Computed values

With DFT (PBE), we obtain for a sheet of Sn2GeS2Se3Te an energy of mixing from Sn3S2Se3Te and Ge3S2Se3Te as such sheets of 17.25 meV/atom.